Crystal & Case & Functional & Remark & Result \\
\hline
wurtzite-structure AlN with 6.25% cation-site occupancy by silicon and 2.08% charge-compensating metal-site vacancies & (0001) layer biaxially strained by -3%, one quasi-random Al$_{44}$Si$_3$N$_{48}$ structure, one polar domain & r2SCAN meta-GGA & the same calculation in r2SCAN+rVV10 missed its lab check & effective piezoelectric coefficient d$_{33}$,f of a clamped film along the film normal 2.16 pm/V \\
polar Pca2₁ phase of ZrO$_2$ with 3.12 cat.% Mg and compensating vacancies on 1.56% of O sites & coherently strained (111) film, +3% biaxial, disorder represented by one Zr$_{31}$MgO$_{63}$ quasirandom cell, single ferroelectric domain, 1-axis long, 3-axis parallel to the fluorite-referenced polarization & r2SCAN+rVV10 & not checked against measurements; the polar phase is strongly distorted & effective piezoelectric coefficient d$_{33}$,f of a clamped film along the film normal 18.24 pm/V \\
polar Pca2₁ phase of Hf$_{0.5}$Zr$_{0.5}$O$_2$ with 3.12 cat.% Ca and compensating vacancies on 1.56% of O sites & coherently strained (001) film, +1% biaxial, disorder represented by one Zr$_{16}$Hf$_{15}$CaO$_{63}$ quasirandom cell, single ferroelectric domain, 1-axis long, 3-axis parallel to the fluorite-referenced polarization & DFT-LDA & not checked against measurements & effective piezoelectric coefficient d$_{33}$,f of a clamped film along the film normal -4.75 pm/V \\
In-doped wurtzite AlN with In on 33.3% of cation sites & (0001) layer biaxially strained by +3%, one quasi-random Al$_{32}$In$_{16}$N$_{48}$ structure, one polar domain & GGA-PBEsol & the same calculation in r2SCAN+rVV10 missed its lab check & effective piezoelectric coefficient d$_{33}$,f of a clamped film along the film normal 7.56 pm/V \\
Al,W-codoped polar orthorhombic ZrO$_2$ (Pca2₁) with 6.25% Al and 3.12% W on the cation sites & σ = 0, Zr$_{29}$Al$_2$WO$_{64}$ SQS (one configuration), monodomain, direction 1 = longest axis, direction 3 = +P defined from the fluorite structure & r2SCAN+rVV10 & not checked against measurements & substrate-clamped piezoelectric response d33,f along c -6.32 pm/V \\
wurtzite GaN with Sc on 58.3% of the cation sites & stress-free, one quasi-random Sc28Ga20N48 cell, single domain & HSE06 hybrid DFT & the same calculation in r2SCAN+rVV10 missed its lab check & substrate-clamped piezoelectric response d33,f along c 32.69 pm/V \\
polar orthorhombic (Pca21) Hf$_{0.5}$Zr$_{0.5}$O$_2$ with Ge on 6.25% of the cation sites & coherently strained (001) film, -2% biaxial, disorder represented by one Hf$_{15}$Zr$_{15}$Ge$_2$O$_{64}$ quasirandom cell, single ferroelectric domain, 1-axis long, 3-axis parallel to the fluorite-referenced polarization & r2SCAN meta-GGA & not checked against measurements & effective piezoelectric coefficient d$_{33}$,f of a clamped film along the film normal -2.49 pm/V \\
polar Pca2₁ phase of HfO$_2$ with 6.25 cat.% Gd and compensating vacancies on 1.56% of O sites & coherently strained (001) film, -1% biaxial, disorder represented by one Hf$_{30}$Gd$_2$O$_{63}$ quasirandom cell, single ferroelectric domain, 1-axis long, 3-axis parallel to the fluorite-referenced polarization & GGA-PBEsol & not checked against measurements & effective piezoelectric coefficient d$_{33}$,f of a clamped film along the film normal -2.80 pm/V \\
Sc-doped wurtzite AlN with Sc on 50% of cation sites & (0001) layer biaxially strained by 0%, one quasi-random Al$_{24}$Sc$_{24}$N$_{48}$ structure, one polar domain & r2SCAN+rVV10 & not checked against measurements & effective piezoelectric coefficient d$_{33}$,f of a clamped film along the film normal 31.93 pm/V \\
polar Pca2₁ phase of Hf$_{0.5}$Zr$_{0.5}$O$_2$ with 6.25 cat.% Sc and compensating vacancies on 1.56% of O sites & coherently strained (001) film, +3% biaxial, disorder represented by one Hf$_{15}$Zr$_{15}$Sc$_2$O$_{63}$ quasirandom cell, single ferroelectric domain, 1-axis long, 3-axis parallel to the fluorite-referenced polarization & DFT-LDA & not checked against measurements & effective piezoelectric coefficient d$_{33}$,f of a clamped film along the film normal -6.82 pm/V \\
Y-doped wurtzite AlN with Y on 8.33% of cation sites & (0001) layer biaxially strained by 0%, one quasi-random Al$_{44}$Y$_4$N$_{48}$ structure, one polar domain & GGA-PBEsol & the same calculation in r2SCAN+rVV10 missed its lab check & effective piezoelectric coefficient d$_{33}$,f of a clamped film along the film normal 5.99 pm/V \\
Sc-doped wurtzite GaN with Sc on 25% of cation sites & (0001) layer biaxially strained by 0%, one quasi-random Ga$_{36}$Sc$_{12}$N$_{48}$ structure, one polar domain & DFT-LDA & the same calculation in r2SCAN+rVV10 missed its lab check & effective piezoelectric coefficient d$_{33}$,f of a clamped film along the film normal 5.88 pm/V \\
polar Pca2₁ phase of HfO$_2$ with 3.12 cat.% Mg and compensating vacancies on 1.56% of O sites & coherently strained (111) film, -2% biaxial, disorder represented by one Hf$_{31}$MgO$_{63}$ quasirandom cell, single ferroelectric domain, 1-axis long, 3-axis parallel to the fluorite-referenced polarization & DFT-LDA & not checked against measurements & effective piezoelectric coefficient d$_{33}$,f of a clamped film along the film normal -2.24 pm/V \\
calcium- and zirconium-codoped wurtzite GaN, with 8.33% and 8.33% of cation sites occupied, respectively & (0001) layer biaxially strained by +2%, one quasi-random Ga$_{40}$Ca$_4$Zr$_4$N$_{48}$ structure, one polar domain & GGA-PBEsol & the same calculation in r2SCAN+rVV10 missed its lab check & effective piezoelectric coefficient d$_{33}$,f of a clamped film along the film normal 6.14 pm/V \\
Y-doped wurtzite Al$_{0.67}$Sc$_{0.33}$N with Y on 8.33% of cation sites & (0001) layer biaxially strained by +3%, one quasi-random Al$_{28}$Sc$_{16}$Y$_4$N$_{48}$ structure, one polar domain & DFT-LDA & the same calculation in r2SCAN+rVV10 missed its lab check; functionals disagree widely & effective piezoelectric coefficient d$_{33}$,f of a clamped film along the film normal 42.48 pm/V \\
calcium- and hafnium-codoped wurtzite AlN, with 8.33% and 8.33% of cation sites occupied, respectively & (0001) layer biaxially strained by +3%, one quasi-random Al$_{40}$Ca$_4$Hf$_4$N$_{48}$ structure, one polar domain & GGA-PBEsol & the same calculation in r2SCAN+rVV10 missed its lab check & effective piezoelectric coefficient d$_{33}$,f of a clamped film along the film normal 14.20 pm/V \\
calcium- and titanium-codoped wurtzite AlN, with 16.7% and 16.7% of cation sites occupied, respectively & (0001) layer biaxially strained by +1%, one quasi-random Al$_{32}$Ca$_8$Ti$_8$N$_{48}$ structure, one polar domain & GGA-PBEsol & the same calculation in r2SCAN+rVV10 missed its lab check & effective piezoelectric coefficient d$_{33}$,f of a clamped film along the film normal 9.12 pm/V \\
polar Pca2₁ phase of HfO$_2$ with 3.12 cat.% Ba and compensating vacancies on 1.56% of O sites & coherently strained (111) film, 0% biaxial, disorder represented by one Hf$_{31}$BaO$_{63}$ quasirandom cell, single ferroelectric domain, 1-axis long, 3-axis parallel to the fluorite-referenced polarization & r2SCAN meta-GGA & not checked against measurements & effective piezoelectric coefficient d$_{33}$,f of a clamped film along the film normal -2.63 pm/V \\
polar orthorhombic (Pca21) HfO2 with Y on 6.25% of the cation sites and compensating vacancies on 1.56% of the O sites & (001) film at +2% biaxial strain, one quasi-random Hf30Y2O63 cell, single domain, axis 1 the long one and 3 along the polarization as counted from fluorite & r2SCAN+rVV10 & not checked against measurements & effective piezoelectric coefficient d$_{33}$,f of a clamped film along the film normal -5.54 pm/V \\
wurtzite GaN with In on 33.3% of the cation sites & (0001) film at +3% biaxial strain, one quasi-random Ga32In16N48 cell, single domain & DFT-LDA & the same calculation in r2SCAN+rVV10 missed its lab check & effective piezoelectric coefficient d$_{33}$,f of a clamped film along the film normal 5.07 pm/V \\
ferroelectric orthorhombic (Pca2_1) HfO$_2$ with 3.12% uncompensated oxygen vacancies (per O site) & (111) thin film biaxially strained by 0%, Hf$_{32}$O$_{62}$ simulation cell, single-domain state, x_1 along the long axis, x_3 along P measured from fluorite & r2SCAN+rVV10 & not checked against measurements & effective piezoelectric coefficient d$_{33}$,f of a clamped film along the film normal -1.68 pm/V \\
polar Pca2₁ phase of ZrO$_2$ with 3.12 cat.% Sr and compensating vacancies on 1.56% of O sites & coherently strained (001) film, +2% biaxial, disorder represented by one Zr$_{31}$SrO$_{63}$ quasirandom cell, single ferroelectric domain, 1-axis long, 3-axis parallel to the fluorite-referenced polarization & GGA-PBEsol & not checked against measurements & effective piezoelectric coefficient d$_{33}$,f of a clamped film along the film normal -6.60 pm/V \\
wurtzite Al0.67Sc0.33N with Y on 16.7% of the cation sites & (0001) film at +1% biaxial strain, one quasi-random Al24Sc16Y8N48 cell, single domain & DFT-LDA & the same calculation in r2SCAN+rVV10 missed its lab check & effective piezoelectric coefficient d$_{33}$,f of a clamped film along the film normal 26.60 pm/V \\
polar orthorhombic (Pca21) ZrO$_2$ with Ti on 6.25% of the cation sites & coherently strained (111) film, +1% biaxial, disorder represented by one Zr$_{30}$Ti$_2$O$_{64}$ quasirandom cell, single ferroelectric domain, 1-axis long, 3-axis parallel to the fluorite-referenced polarization & GGA-PBEsol & not checked against measurements & effective piezoelectric coefficient d$_{33}$,f of a clamped film along the film normal -1.59 pm/V \\
zinc- and zirconium-codoped wurtzite AlN, with 8.33% and 8.33% of cation sites occupied, respectively & (0001) layer biaxially strained by +2%, one quasi-random Al$_{40}$Zn$_4$Zr$_4$N$_{48}$ structure, one polar domain & GGA-PBEsol & the same calculation in r2SCAN+rVV10 missed its lab check & effective piezoelectric coefficient d$_{33}$,f of a clamped film along the film normal 9.83 pm/V \\
polar orthorhombic (Pca21) HfO2 & (101) film at +2% biaxial strain, single domain, axis 1 the long one and 3 along the polarization as counted from fluorite & DFT-LDA & not checked against measurements & effective piezoelectric coefficient d$_{33}$,f of a clamped film along the film normal -2.06 pm/V \\
Y-doped wurtzite AlN with Y on 33.3% of cation sites & (0001) layer biaxially strained by 0%, one quasi-random Al$_{32}$Y$_{16}$N$_{48}$ structure, one polar domain & r2SCAN+rVV10 & this method missed its lab check & effective piezoelectric coefficient d$_{33}$,f of a clamped film along the film normal 9.25 pm/V \\
Gd,Nb-codoped polar orthorhombic ZrO$_2$ (Pca2₁) with 12.5% Gd and 12.5% Nb on the cation sites & σ = 0, Zr$_{24}$Gd$_4$Nb$_4$O$_{64}$ SQS (one configuration), monodomain, direction 1 = longest axis, direction 3 = +P defined from the fluorite structure & r2SCAN meta-GGA & not checked against measurements & substrate-clamped piezoelectric response d33,f along c -8.37 pm/V \\
zinc- and titanium-codoped wurtzite AlN, with 16.7% and 16.7% of cation sites occupied, respectively & (0001) layer biaxially strained by 0%, one quasi-random Al$_{32}$Zn$_8$Ti$_8$N$_{48}$ structure, one polar domain & r2SCAN+rVV10 & this method missed its lab check & effective piezoelectric coefficient d$_{33}$,f of a clamped film along the film normal 5.42 pm/V \\
magnesium- and zirconium-codoped wurtzite AlN, with 16.7% and 16.7% of cation sites occupied, respectively & (0001) layer biaxially strained by -2%, one quasi-random Al$_{32}$Mg$_8$Zr$_8$N$_{48}$ structure, one polar domain & GGA-PBEsol & the same calculation in r2SCAN+rVV10 missed its lab check & effective piezoelectric coefficient d$_{33}$,f of a clamped film along the film normal 7.28 pm/V \\
wurtzite GaN with B on 16.7% of the cation sites & (0001) film at -2% biaxial strain, one quasi-random Ga40B8N48 cell, single domain & r2SCAN meta-GGA & the same calculation in r2SCAN+rVV10 missed its lab check & effective piezoelectric coefficient d$_{33}$,f of a clamped film along the film normal -0.38 pm/V \\
polar orthorhombic (Pca21) Hf0.5Zr0.5O2 with Be on 3.12% of the cation sites and compensating vacancies on 1.56% of the O sites & (001) film at -2% biaxial strain, one quasi-random Zr16Hf15BeO63 cell, single domain, axis 1 the long one and 3 along the polarization as counted from fluorite & DFT-LDA & not checked against measurements; functionals disagree widely & effective piezoelectric coefficient d$_{33}$,f of a clamped film along the film normal -3.69 pm/V \\